First-principles data

## carbon substituted for silicon near the interface of SiO<sub>2</sub> with the (1-100) face of 4H-SiC, 5.8 Å from interface 1 in a-SiO<sub>2</sub>, coordinated by 4 O
HISS results
remark: one site in one model; one charge is only metastable; includes a wider rearrangement of the stack; not converged with the cell's size; its depth differs with its charge; the same calculation in HSE06 missed its lab check
0/-1 trap level above the valence band edge of 4H-SiC: 4.27 eV